DFT results

Ba2IrO6Sr [Fm-3m] by r2SCAN meta-GGA => net magnetization 0.00 Bohr magnetons per atom
AgF7Ru [Imma] by r2SCAN+rVV10 => net magnetization 0.00 Bohr magnetons per atom
AgBiK [P-6m2] by r2SCAN meta-GGA => net magnetization 0.00 Bohr magnetons per atom
Ir2Mn6N [P4/mmm] by DFT (PBE) => net magnetization 0.00 Bohr magnetons per atom
F6Mg2Mn [P42/mnm] by r2SCAN meta-GGA (remark: the magnetic order is undecided) => net magnetization 0.56 Bohr magnetons per atom
F6PbTi [Fm-3m] by r2SCAN meta-GGA => net magnetization 0.00 Bohr magnetons per atom
F5Na2Sc [Cmcm] by r2SCAN meta-GGA => net magnetization 0.00 Bohr magnetons per atom
B6HfTaW [P-6m2] by r2SCAN meta-GGA => net magnetization 0.00 Bohr magnetons per atom